Relaxed structures from a DFT study of Bi on Si's site next to Se on Si's site in Si (Fd-3m)

They can include metastable forms and reference structures, such as a clean host or a free molecule. Learned potentials proposed many of the starting structures, and made any amorphous part.

A periodic cell (BiSeSi214, net moment 1 μB), relaxed in HSE06:
216
Lattice="16.3327 0 0 0 0 16.3327 0 -16.3327 0" pbc="T T T"
Si 6.129 -15.648 0.684
Si 11.55 -15.644 0.688
Si 3.42 -12.909 0.684
Si 8.84 -12.924 0.682
Si 14.283 -12.911 0.688
Si 0.681 -10.205 0.682
Si 6.128 -10.203 0.68
Si 11.563 -10.201 0.682
Si 3.406 -7.487 0.676
Si 8.842 -7.489 0.68
Si 14.288 -7.49 0.684
Si 0.648 -4.764 0.69
Si 6.127 -4.767 0.676
Si 11.549 -4.78 0.684
Si 3.403 -2.008 0.69
Si 8.844 -2.042 0.682
Si 0.732 -15.531 0.801
Si 14.171 -2.093 0.801
Si 4.765 -14.289 2.043
Si 10.196 -14.283 2.049
Si 2.041 -11.564 2.045
Si 7.482 -11.565 2.044
Si 12.922 -11.556 2.049
Si 4.761 -8.847 2.042
Si 10.204 -8.843 2.044
Si 15.652 -8.846 2.044
Si 2.041 -6.12 2.034
Si 7.486 -6.122 2.042
Si 12.928 -6.126 2.043
Si 4.759 -3.402 2.034
Si 10.203 -3.402 2.045
Si 7.486 -0.68 2.044
Si 15.63 -14.24 2.092
Si 15.631 -3.409 2.072
Si 2.048 -0.659 2.072
Si 12.88 -0.659 2.092
Si 8.84 -15.651 3.409
Si 3.42 -15.648 3.423
Si 14.283 -15.644 3.421
Si 0.679 -12.903 3.429
Si 6.124 -12.928 3.405
Si 11.565 -12.926 3.406
Si 3.404 -10.207 3.404
Si 8.845 -10.206 3.404
Si 14.29 -10.201 3.409
Si 0.683 -7.487 3.402
Si 6.125 -7.486 3.399
Si 11.567 -7.485 3.405
Si 3.399 -4.76 3.397
Si 8.846 -4.765 3.404
Si 14.287 -4.78 3.423
Si 0.676 -2.037 3.407
Si 6.126 -2.043 3.402
Si 11.542 -2.04 3.429
Si 2.041 -14.287 4.768
Si 7.482 -14.288 4.767
Si 12.922 -14.283 4.776
Si 4.763 -11.568 4.764
Si 10.205 -11.566 4.767
Si 15.649 -11.554 4.778
Si 2.043 -8.847 4.762
Si 7.485 -8.845 4.763
Si 12.927 -8.843 4.767
Si 4.764 -6.125 4.756
Si 10.207 -6.124 4.764
Si 15.654 -6.135 4.772
Si 2.041 -3.401 4.763
Si 7.486 -3.404 4.762
Si 12.926 -3.402 4.768
Si 4.775 -0.682 4.773
Si 10.194 -0.677 4.778
Si 15.649 -0.677 4.771
Si 0.681 -15.65 6.128
Si 6.128 -15.652 6.129
Si 11.563 -15.651 6.131
Si 3.404 -12.928 6.125
Si 8.845 -12.929 6.126
Si 14.29 -12.924 6.131
Si 0.685 -10.209 6.124
Si 6.125 -10.208 6.124
Si 11.568 -10.206 6.126
Si 3.407 -7.488 6.118
Si 8.847 -7.486 6.124
Si 14.291 -7.489 6.129
Si 0.682 -4.766 6.123
Si 6.127 -4.768 6.118
Si 11.567 -4.765 6.125
Si 3.405 -2.043 6.123
Si 8.848 -2.046 6.124
Si 14.289 -2.042 6.128
Si 4.761 -14.29 7.485
Si 10.204 -14.288 7.49
Si 15.652 -14.288 7.486
Si 2.043 -11.57 7.485
Si 7.484 -11.569 7.487
Si 12.927 -11.565 7.49
Si 15.651 -8.862 7.471
Si 4.765 -8.848 7.484
Si 10.208 -8.845 7.487
Si 2.046 -6.131 7.476
Si 7.487 -6.126 7.484
Si 12.929 -6.122 7.485
Si 4.77 -3.407 7.476
Si 10.209 -3.404 7.485
Si 15.652 -3.405 7.483
Si 2.044 -0.681 7.483
Si 7.501 -0.68 7.471
Si 12.928 -0.68 7.486
Si 3.406 -15.656 8.845
Si 8.842 -15.652 8.844
Si 14.287 -15.648 8.842
Si 0.683 -12.931 8.846
Si 6.125 -12.934 8.847
Si 11.567 -12.928 8.847
Si 3.407 -10.214 8.845
Si 8.847 -10.208 8.846
Si 14.291 -10.203 8.844
Si 0.691 -7.52 8.812
Si 6.126 -7.487 8.845
Si 11.573 -7.486 8.847
Si 3.409 -4.77 8.835
Si 8.854 -4.768 8.845
Si 14.295 -4.767 8.845
Si 6.159 -2.052 8.813
Si 0.686 -2.047 8.84
Si 11.57 -2.043 8.846
Si 2.041 -14.299 10.213
Si 7.486 -14.29 10.21
Si 12.928 -14.289 10.207
Si 4.764 -11.576 10.208
Si 10.207 -11.568 10.208
Si 15.654 -11.56 10.197
Si 2.046 -8.856 10.202
Si 7.487 -8.848 10.206
Si 12.929 -8.847 10.21
Si 15.652 -6.179 10.153
Si 4.765 -6.126 10.206
Si 10.216 -6.125 10.208
Si 2.051 -3.411 10.195
Si 7.496 -3.407 10.202
Si 12.938 -3.402 10.213
Si 4.819 -0.68 10.153
Si 10.199 -0.682 10.197
Si 15.652 -0.68 10.193
Si 0.688 -4.844 11.488
Si 3.483 -2.049 11.488
Si 6.127 -15.656 11.566
Si 0.648 -15.643 11.568
Si 11.549 -15.648 11.552
Si 3.399 -12.936 11.573
Si 8.846 -12.928 11.567
Si 14.287 -12.909 11.552
Si 0.682 -10.209 11.566
Si 6.127 -10.214 11.564
Si 11.567 -10.207 11.567
Si 3.409 -7.498 11.563
Si 8.854 -7.488 11.564
Si 14.295 -7.487 11.566
Si 6.137 -4.77 11.563
Si 11.575 -4.76 11.572
Si 8.848 -2.043 11.566
Si 14.282 -2.008 11.568
Si 15.555 -3.562 12.77
Si 2.201 -0.584 12.771
Si 4.759 -14.299 12.931
Si 10.203 -14.287 12.93
Si 15.631 -14.26 12.923
Si 2.041 -11.569 12.931
Si 7.486 -11.57 12.928
Si 12.926 -11.564 12.93
Si 4.77 -8.856 12.925
Si 10.209 -8.847 12.928
Si 15.652 -8.849 12.927
Si 2.05 -6.137 12.921
Si 7.496 -6.131 12.925
Si 12.938 -6.12 12.931
Si 4.777 -3.411 12.921
Si 10.209 -3.401 12.931
Si 7.488 -0.681 12.927
Si 12.899 -0.659 12.923
Se 1.288 -2.649 13.683
Si 14.171 -15.531 14.239
Si 8.844 -15.65 14.29
Si 3.403 -15.643 14.324
Si 0.676 -12.925 14.295
Si 6.126 -12.931 14.289
Si 11.542 -12.903 14.292
Si 3.405 -10.209 14.289
Si 8.848 -10.209 14.287
Si 14.289 -10.205 14.29
Si 0.686 -7.492 14.285
Si 6.159 -7.52 14.281
Si 11.57 -7.487 14.289
Si 3.483 -4.844 14.284
Si 8.848 -4.766 14.289
Si 14.282 -4.764 14.324
Si 6.131 -2.047 14.285
Si 11.564 -2.037 14.295
Bi 15.796 -0.824 15.508
Si 2.048 -14.26 15.674
Si 7.486 -14.288 15.652
Si 12.88 -14.24 15.674
Si 4.775 -11.56 15.65
Si 10.194 -11.554 15.655
Si 15.649 -11.561 15.655
Si 7.501 -8.862 15.653
Si 2.044 -8.849 15.652
Si 12.928 -8.846 15.652
Si 4.819 -6.179 15.652
Si 10.199 -6.135 15.65
Si 15.652 -6.139 15.652
Si 2.201 -3.562 15.749
Si 7.488 -3.405 15.652
Si 12.899 -3.409 15.673
Si 4.778 -0.68 15.652
Si 10.201 -0.677 15.655

A periodic cell (BiSeSi214, charge +1), relaxed in HSE06:
216
Lattice="16.3327 0 0 0 0 16.3327 0 -16.3327 0" pbc="T T T"
Si 6.12 -15.65 0.679
Si 0.681 -15.648 0.687
Si 11.562 -15.647 0.692
Si 3.405 -12.931 0.684
Si 8.844 -12.928 0.683
Si 14.286 -12.923 0.692
Si 0.682 -10.194 0.695
Si 6.125 -10.208 0.68
Si 11.567 -10.206 0.683
Si 3.406 -7.49 0.677
Si 8.847 -7.486 0.68
Si 14.289 -7.482 0.679
Si 0.681 -4.766 0.68
Si 6.129 -4.768 0.677
Si 11.569 -4.767 0.684
Si 3.404 -2.042 0.68
Si 8.832 -2.043 0.695
Si 14.287 -2.043 0.687
Si 4.766 -14.29 2.042
Si 10.205 -14.286 2.049
Si 15.65 -14.288 2.044
Si 2.041 -11.566 2.038
Si 7.485 -11.568 2.042
Si 12.924 -11.566 2.049
Si 4.765 -8.848 2.04
Si 10.206 -8.846 2.042
Si 15.648 -8.847 2.042
Si 2.044 -6.132 2.034
Si 7.487 -6.127 2.04
Si 12.928 -6.127 2.042
Si 4.77 -3.405 2.034
Si 10.204 -3.403 2.038
Si 15.652 -3.406 2.04
Si 2.045 -0.68 2.04
Si 7.485 -0.677 2.042
Si 12.926 -0.679 2.044
Si 3.408 -15.654 3.398
Si 8.848 -15.65 3.407
Si 14.293 -15.654 3.403
Si 0.68 -12.921 3.395
Si 6.126 -12.931 3.401
Si 11.566 -12.928 3.41
Si 3.406 -10.212 3.399
Si 8.847 -10.208 3.402
Si 14.289 -10.21 3.407
Si 0.684 -7.501 3.388
Si 6.128 -7.489 3.399
Si 11.569 -7.487 3.402
Si 3.411 -4.773 3.389
Si 8.851 -4.768 3.399
Si 14.293 -4.769 3.398
Si 0.685 -2.046 3.394
Si 6.139 -2.046 3.388
Si 11.559 -2.041 3.395
Si 2.048 -14.275 4.743
Si 15.654 -6.152 4.737
Si 2.051 -3.412 4.743
Si 12.914 -3.409 4.743
Si 4.791 -0.683 4.737
Si 7.486 -14.29 4.762
Si 12.933 -14.294 4.764
Si 4.767 -11.569 4.761
Si 10.206 -11.567 4.767
Si 15.652 -11.573 4.769
Si 2.044 -8.854 4.757
Si 7.487 -8.848 4.762
Si 12.928 -8.847 4.762
Si 4.768 -6.13 4.759
Si 10.208 -6.128 4.761
Si 7.493 -3.405 4.757
Si 10.211 -0.681 4.769
Si 15.658 -0.686 4.756
Si 0.705 -15.651 6.091
Si 6.13 -15.654 6.119
Si 11.577 -15.647 6.134
Si 3.407 -12.93 6.121
Si 8.844 -12.931 6.122
Si 14.286 -12.938 6.134
Si 0.681 -10.209 6.123
Si 6.129 -10.212 6.121
Si 11.569 -10.205 6.122
Si 3.411 -7.5 6.116
Si 8.851 -7.49 6.121
Si 14.293 -7.491 6.119
Si 0.706 -4.816 6.073
Si 6.138 -4.773 6.116
Si 11.568 -4.768 6.121
Si 3.455 -2.068 6.073
Si 14.29 -2.066 6.091
Si 8.847 -2.042 6.123
Si 15.607 -3.523 7.366
Si 2.161 -0.636 7.366
Si 4.785 -14.275 7.479
Si 10.201 -14.286 7.488
Si 15.695 -14.294 7.479
Si 2.048 -11.566 7.48
Si 7.489 -11.566 7.486
Si 12.925 -11.562 7.488
Si 4.77 -8.854 7.483
Si 10.204 -8.851 7.486
Si 15.652 -8.849 7.483
Si 2.051 -6.146 7.476
Si 7.493 -6.132 7.483
Si 12.914 -6.146 7.479
Si 4.785 -3.412 7.476
Si 10.205 -3.409 7.48
Si 7.488 -0.68 7.483
Si 12.933 -0.723 7.479
Si 3.436 -15.651 8.822
Si 8.841 -15.648 8.846
Si 14.15 -15.511 8.777
Si 6.132 -12.921 8.848
Si 11.508 -12.87 8.84
Si 3.404 -10.209 8.846
Si 8.832 -10.194 8.845
Si 14.287 -10.202 8.846
Si 0.685 -7.494 8.842
Si 6.139 -7.501 8.843
Si 11.559 -7.494 8.848
Si 3.455 -4.816 8.821
Si 8.847 -4.766 8.846
Si 14.29 -4.798 8.823
Si 6.133 -2.046 8.842
Si 0.677 -12.907 8.851
Si 11.546 -2.038 8.851
Bi 0.532 -1.894 8.995
Si 2.048 -14.294 10.165
Si 7.483 -14.288 10.21
Si 12.841 -14.203 10.22
Si 4.758 -11.573 10.208
Si 15.645 -11.554 10.215
Si 10.173 -11.535 10.221
Si 2.045 -8.849 10.208
Si 7.485 -8.847 10.212
Si 12.926 -8.844 10.21
Si 4.79 -6.152 10.206
Si 10.211 -6.12 10.208
Si 15.658 -6.133 10.202
Si 7.488 -3.406 10.208
Si 12.932 -3.41 10.165
Si 4.772 -0.686 10.202
Si 10.193 -0.673 10.216
Si 2.161 -3.523 10.253
Se 14.996 -0.025 10.863
Si 6.124 -15.654 11.567
Si 11.544 -15.643 11.578
Si 3.394 -12.938 11.575
Si 8.835 -12.923 11.574
Si 14.282 -12.905 11.578
Si 0.681 -10.202 11.573
Si 6.12 -10.21 11.571
Si 11.562 -10.197 11.574
Si 3.408 -7.491 11.567
Si 8.848 -7.482 11.571
Si 14.293 -7.486 11.567
Si 0.705 -4.798 11.57
Si 6.129 -4.769 11.567
Si 11.576 -4.755 11.575
Si 3.437 -2.066 11.57
Si 8.841 -2.043 11.573
Si 0.75 -15.512 11.71
Si 14.15 -2.112 11.71
Si 4.763 -14.294 12.927
Si 10.191 -14.281 12.94
Si 2.039 -11.562 12.935
Si 7.478 -11.566 12.936
Si 12.92 -11.553 12.94
Si 4.766 -8.847 12.932
Si 10.205 -8.839 12.936
Si 15.65 -8.844 12.934
Si 2.048 -6.146 12.946
Si 7.486 -6.127 12.932
Si 12.933 -6.124 12.927
Si 4.785 -3.409 12.946
Si 10.201 -3.401 12.935
Si 15.695 -3.41 12.928
Si 2.048 -0.723 12.927
Si 7.483 -0.679 12.934
Si 15.64 -14.203 13.019
Si 12.841 -0.669 13.019
Si 3.394 -15.647 14.283
Si 8.835 -15.647 14.298
Si 14.282 -15.643 14.316
Si 6.117 -12.928 14.294
Si 11.564 -12.926 14.296
Si 3.405 -10.205 14.291
Si 8.844 -10.206 14.293
Si 14.286 -10.197 14.298
Si 0.679 -7.494 14.301
Si 6.126 -7.487 14.291
Si 11.566 -7.479 14.294
Si 3.406 -4.768 14.292
Si 8.844 -4.767 14.291
Si 14.285 -4.755 14.284
Si 0.676 -2.038 14.314
Si 6.132 -2.041 14.301
Si 0.687 -12.87 14.352
Si 11.508 -2.049 14.352
Si 15.652 -6.12 15.649
Si 4.758 -0.681 15.649
Si 2.039 -14.286 15.659
Si 7.478 -14.286 15.656
Si 12.92 -14.281 15.669
Si 4.76 -11.567 15.654
Si 10.204 -11.566 15.656
Si 15.639 -11.535 15.687
Si 2.041 -8.851 15.656
Si 7.485 -8.846 15.654
Si 12.924 -8.839 15.656
Si 4.767 -6.128 15.652
Si 10.206 -6.122 15.654
Si 2.048 -3.409 15.656
Si 7.489 -3.403 15.656
Si 12.925 -3.401 15.659
Si 10.173 -0.668 15.687
Si 15.644 -0.673 15.667

A periodic cell (BiSeSi214, charge +1), relaxed in HSE06:
216
Lattice="16.3327 0 0 0 0 16.3327 0 -16.3327 0" pbc="T T T"
Si 6.128 -15.645 0.686
Si 11.548 -15.642 0.69
Si 3.419 -12.908 0.687
Si 8.839 -12.923 0.683
Si 14.281 -12.908 0.69
Si 0.681 -10.205 0.683
Si 6.128 -10.204 0.68
Si 11.562 -10.2 0.683
Si 3.407 -7.492 0.678
Si 8.843 -7.489 0.68
Si 14.285 -7.489 0.686
Si 0.637 -4.76 0.687
Si 6.131 -4.768 0.678
Si 11.547 -4.78 0.687
Si 3.4 -1.998 0.687
Si 8.845 -2.041 0.683
Si 0.725 -15.532 0.8
Si 14.171 -2.086 0.8
Si 4.764 -14.287 2.045
Si 2.04 -11.564 2.047
Si 7.482 -11.565 2.045
Si 4.763 -8.849 2.044
Si 10.204 -8.842 2.045
Si 15.651 -8.846 2.043
Si 2.047 -6.117 2.032
Si 7.489 -6.124 2.044
Si 12.926 -6.125 2.045
Si 4.756 -3.408 2.032
Si 10.203 -3.401 2.047
Si 7.485 -0.68 2.043
Si 10.194 -14.282 2.05
Si 15.626 -14.239 2.093
Si 12.921 -11.555 2.05
Si 15.627 -3.403 2.076
Si 2.043 -0.655 2.076
Si 12.878 -0.654 2.093
Si 3.419 -15.645 3.424
Si 8.839 -15.649 3.409
Si 14.281 -15.642 3.424
Si 0.678 -12.903 3.429
Si 6.125 -12.926 3.406
Si 11.564 -12.925 3.407
Si 3.404 -10.207 3.404
Si 8.845 -10.206 3.404
Si 14.288 -10.2 3.409
Si 0.68 -7.482 3.397
Si 6.126 -7.487 3.399
Si 11.566 -7.485 3.406
Si 3.4 -4.76 3.402
Si 8.847 -4.765 3.404
Si 14.284 -4.78 3.424
Si 0.675 -2.036 3.41
Si 6.121 -2.041 3.397
Si 11.542 -2.039 3.429
Si 2.04 -14.285 4.768
Si 7.482 -14.287 4.767
Si 12.921 -14.282 4.777
Si 4.763 -11.567 4.765
Si 10.204 -11.565 4.767
Si 15.648 -11.554 4.778
Si 2.044 -8.845 4.759
Si 7.485 -8.846 4.764
Si 12.926 -8.842 4.767
Si 4.766 -6.127 4.756
Si 10.206 -6.124 4.765
Si 15.653 -6.134 4.771
Si 2.04 -3.4 4.763
Si 7.484 -3.404 4.759
Si 12.924 -3.401 4.768
Si 4.773 -0.681 4.771
Si 10.193 -0.676 4.778
Si 15.647 -0.676 4.772
Si 6.128 -15.652 6.128
Si 0.681 -15.649 6.127
Si 11.562 -15.649 6.132
Si 3.404 -12.928 6.125
Si 8.845 -12.928 6.126
Si 14.288 -12.923 6.132
Si 0.684 -10.208 6.124
Si 6.126 -10.208 6.124
Si 11.567 -10.206 6.126
Si 3.408 -7.489 6.117
Si 8.847 -7.487 6.124
Si 14.291 -7.489 6.128
Si 0.682 -4.767 6.122
Si 6.128 -4.769 6.117
Si 11.567 -4.765 6.125
Si 3.406 -2.043 6.122
Si 8.847 -2.045 6.124
Si 14.288 -2.041 6.127
Si 4.763 -14.288 7.483
Si 10.204 -14.287 7.49
Si 15.651 -14.289 7.486
Si 2.044 -11.573 7.487
Si 7.485 -11.568 7.486
Si 12.926 -11.565 7.49
Si 15.65 -8.861 7.471
Si 4.766 -8.849 7.483
Si 10.207 -8.846 7.486
Si 2.046 -6.131 7.474
Si 7.488 -6.126 7.483
Si 12.927 -6.124 7.483
Si 4.771 -3.407 7.474
Si 10.212 -3.404 7.487
Si 15.651 -3.406 7.48
Si 2.046 -0.679 7.48
Si 7.5 -0.678 7.471
Si 12.928 -0.68 7.486
Si 3.407 -15.654 8.84
Si 8.843 -15.652 8.843
Si 14.285 -15.646 8.843
Si 6.126 -12.933 8.845
Si 11.566 -12.926 8.847
Si 3.408 -10.215 8.843
Si 8.847 -10.208 8.845
Si 14.291 -10.204 8.843
Si 0.693 -7.52 8.812
Si 6.128 -7.489 8.843
Si 11.572 -7.487 8.845
Si 3.412 -4.773 8.83
Si 8.854 -4.769 8.843
Si 14.293 -4.768 8.84
Si 6.159 -2.054 8.812
Si 0.688 -2.049 8.832
Si 0.68 -12.935 8.85
Si 11.574 -2.041 8.85
Si 15.645 -6.185 10.147
Si 4.824 -0.673 10.147
Si 2.047 -14.3 10.215
Si 7.489 -14.288 10.208
Si 12.926 -14.287 10.207
Si 4.766 -11.576 10.205
Si 10.206 -11.567 10.208
Si 15.653 -11.561 10.198
Si 2.046 -8.858 10.201
Si 7.488 -8.849 10.206
Si 12.927 -8.849 10.208
Si 4.768 -6.129 10.203
Si 10.215 -6.127 10.205
Si 2.05 -3.411 10.183
Si 7.497 -3.407 10.201
Si 12.939 -3.408 10.215
Si 10.2 -0.681 10.198
Si 15.656 -0.684 10.185
Si 0.692 -4.852 11.48
Si 3.491 -2.053 11.48
Si 6.131 -15.654 11.564
Si 0.637 -15.645 11.571
Si 11.547 -15.645 11.552
Si 3.4 -12.93 11.572
Si 8.847 -12.928 11.567
Si 14.284 -12.908 11.552
Si 0.682 -10.21 11.565
Si 6.128 -10.215 11.563
Si 11.567 -10.207 11.567
Si 3.412 -7.502 11.559
Si 8.854 -7.489 11.563
Si 14.293 -7.492 11.564
Si 6.141 -4.773 11.559
Si 11.569 -4.76 11.572
Si 8.849 -2.043 11.565
Si 14.284 -1.998 11.571
Si 15.582 -3.543 12.789
Si 2.182 -0.61 12.789
Si 4.756 -14.3 12.924
Si 10.203 -14.285 12.931
Si 15.627 -14.256 12.929
Si 2.04 -11.569 12.932
Si 7.484 -11.573 12.928
Si 12.924 -11.564 12.931
Si 4.771 -8.858 12.925
Si 15.651 -8.852 12.926
Si 10.212 -8.845 12.928
Si 2.05 -6.149 12.921
Si 7.497 -6.131 12.925
Si 12.939 -6.117 12.924
Si 4.788 -3.411 12.921
Si 10.208 -3.4 12.932
Si 7.492 -0.679 12.926
Si 12.896 -0.655 12.929
Se 1.335 -2.696 13.636
Si 14.171 -15.532 14.246
Si 3.4 -15.645 14.334
Si 8.845 -15.649 14.291
Si 0.675 -12.922 14.296
Si 6.121 -12.935 14.291
Si 11.542 -12.903 14.293
Si 3.406 -10.21 14.289
Si 8.847 -10.208 14.287
Si 14.288 -10.205 14.291
Si 0.688 -7.5 14.283
Si 6.159 -7.52 14.278
Si 11.574 -7.482 14.291
Si 3.491 -4.852 14.279
Si 8.849 -4.767 14.289
Si 14.284 -4.76 14.334
Si 6.139 -2.049 14.283
Si 11.561 -2.036 14.296
Bi 15.799 -0.828 15.505
Si 15.656 -6.147 15.648
Si 4.786 -0.684 15.648
Si 2.043 -14.256 15.676
Si 7.485 -14.289 15.652
Si 12.878 -14.239 15.678
Si 4.773 -11.561 15.651
Si 10.193 -11.554 15.656
Si 15.647 -11.56 15.656
Si 2.046 -8.852 15.653
Si 7.5 -8.861 15.654
Si 12.928 -8.846 15.652
Si 4.824 -6.185 15.659
Si 10.2 -6.134 15.651
Si 2.182 -3.543 15.722
Si 7.492 -3.406 15.653
Si 12.896 -3.403 15.677
Si 10.199 -0.676 15.656
